Calculated properties

Compound  Case  Functional  Remark  ΔE vs. bulk rutile (P42/mnm) [meV per cation]  Parent-crystal energy referenced to the bulk P42/mnm rutile phase [meV per cation]
freestanding (100)-oriented film of TiO2 in the α-PbO2 structure (Pbcn, 4 cation layers thick)  hkl relative to a 4.5 Å × 5.5 Å × 4.9 Å cell, unpassivated  HSE06 on r²SCAN+rVV10 geometries  not checked against measurements; these methods wrongly put other TiO2 phases below rutile  528.4  -6.7